Computed values

compound; system; method; remark; stable charge with the Fermi level at the VBM of orthorhombic Hf0.5Zr0.5O2 [e]; stable charge with the Fermi level at the CBM of orthorhombic Hf0.5Zr0.5O2 [e]
interstitial H near the interface of orthorhombic Hf0.5Zr0.5O2(100) on amorphous Al2O3; 0.1 Å into the amorphous Al2O3 from interface 1, bonded to 1 O at charge +1, bonded to 2 Al at charge -1; r2SCAN meta-GGA; "one site in one model; shallow levels aren't counted; its depth differs with its charge"; 1; -1